First-principles data

| crystal | symmetry | case | functional | remark | energy per 6-atom cell above the magnetic state with local moments of up to 0.19 μB totaling 0.84 μB [eV] |
|---|---|---|---|---|---|
| Ta2N | P-3m1, #164 | unsupported Ø 0.44 nm nanowire with [10-10] axial orientation, made, 6-atom Ta4N2 repeat unit, competing non-spin-polarized state | RPBE on rescaled r2SCAN geometries | functionals differ widely on its moments | 0.013 |